compound; case; method; remark; result
ClF3/(2×2)-O/Ru(0001) with a quarter monolayer of hcp-site O; adsorbed without dissociation, 0.99/nm²; r2SCAN+rVV10; "partly dissociated, with a bond stretched by over 18%; at best metastable, as a reacted form is lower in r2SCAN+rVV10"; "shortest bond from adsorbate F to surface Ru 2.05 Å; largest change in d(Cl–F) from the free to the adsorbed molecule 0.439 Å"
hexafluoroacetylacetone (enol) adsorbed on bare RuO2(110); adsorbed without dissociation, 0.85/nm²; r2SCAN+rVV10; "the slab's magnetism is unchecked; the slab's magnetism is probably much exaggerated; at best metastable, as a reacted form is lower in r2SCAN+rVV10"; "shortest bond from adsorbate F to surface Ru 2.25 Å; shortest bond from adsorbate O to surface Ru 1.98 Å; shortest bond from adsorbate C to surface O 1.43 Å; shortest H···acceptor distance in an O-H···O hydrogen bond from the adsorbate 1.84 Å; largest C-C bond length change upon adsorption 0.138 Å; largest change in d(C–F) from the free to the adsorbed molecule 0.092 Å"
CH3F/RuAl(110) adsorption system with a bare substrate; adsorbed without dissociation, 1.00/nm²; r2SCAN+rVV10; -; "shortest bond from adsorbate F to surface Ru 2.45 Å; largest change in d(C–F) from the free to the adsorbed molecule 0.024 Å; largest change in d(C–H) from the free to the adsorbed molecule -0.002 Å"